First-principles data

According to PBEsol ΔSCF on r²SCAN+rVV10 geometries, a surface In atom (bonded to 5 O, and to N of the adsorbate; 1.3 Å below the adsorbate-free surface's top heavy atom; one of 2 alike) beside the adsorbed product of the step OH* + NH3 → NH2* + H2O on hydroxylated bixbyite In2O3(111), with 3.4 bridging OH per nm² (coverage 0.56 per nm²) (remark: the product may have lower forms) has an In 3d5/2 BE shift from the substrate signal of 0.13 eV.